Simulation summary

non-polar orthorhombic (Pbcn) Hf0.5Zr0.5O2 with In on 12.5% of the cation sites and Ta on 12.5% of the cation sites (stress-free, one quasi-random Hf12Zr12In4Ta4O64 cell) was studied in r2SCAN+rVV10, where its Q<sub>Bader</sub>(In), mean equals 2.03 e, its Q<sub>Bader</sub>(Hf), mean equals 2.74 e, its Q<sub>Bader</sub>(Zr), mean equals 2.70 e, its Q<sub>Bader</sub>(Ta), mean equals 3.05 e and its Q<sub>Bader</sub>(O), mean equals -1.34 e.